Crystal; Case; Method; Remark; E_act vs. separately adsorbed reactants [eV]
surface reaction between adsorbed Ir(acac)3 and O yielding Ir(acac)2* and CH3C(O)2CHC(CH3)O* at Ir(100); acac: acetylacetonate; rev-vdW-DF2; "this method missed its lab check; the saddle is only one stage's, and another may be higher; DFT didn't follow the whole path"; 1.53
reaction Rh(acac)(cod)* + O* → Rh(CH3C(O)CHC(CH2)O)(cod)* + OH* on Rh(111) precovered with 7.6 O per nm²; 1.57 nm² cell, acac: acetylacetonate, cod: 1,5-cyclooctadiene; r²SCAN+rVV10//rev-vdW-DF2; "the same calculation in rev-vdW-DF2 missed its lab check on clean surfaces' barriers; the layer rearranges into a higher form than its reference, and a lower one may exist; the layer has a lower arrangement that the search missed; the search may have missed a lower arrangement of the layer; the slab's lower magnetic state isn't used"; 1.40
the reaction MoH2(EtCp)2* + H* → MoH2(EtCp)* + EtCpH* on Mo(110) precovered with 9.1 H per nm²; 1.75 nm² cell, EtCpH: 1-ethylcyclopentadiene; rev-vdW-DF2; "this method missed its lab check on clean surfaces' barriers; an adsorbate's ring lies on the surface, and has nearly left its metal; the barrier may be too low, as DFT didn't follow the whole path; DFT didn't follow the whole path"; 2.92